DFT results

[RPBE] S replacing Si at the commensurate interface of B20 CoSi(001) with O-terminated α-quartz SiO2(0001), one impurity atom per 1.54 nm², near-coincidence match of 8:7 surface cells, in-plane rotation 0°, misfit accommodated by straining SiO2 2.9% and 1.8% (remark: not checked against measurements; an idealized interface, with no sites tried inside the SiO2; the partner has distorted; the host has moments that may be an artifact; the interface was relaxed in a higher electronic state): E_seg at the most stable segregation site, relative to a substitutional site in bulk CoSi (negative if bound) = -1.83 eV
[RPBE] Co occupying Si sites at the coincidence-lattice interface of B20-structured CoSi(001) against N-terminated TiN(111), TiN strained 1.5% and -2.4% to fit a 6:15 surface-cell match at 0°, antisite density one per 1.15 nm² (remark: not checked against measurements; an idealized interface, with no sites tried inside the TiN; the host has moments that may be an artifact; the interface was relaxed in a higher electronic state): E_seg at the most stable segregation site, relative to a substitutional site in bulk CoSi (negative if bound) = -0.88 eV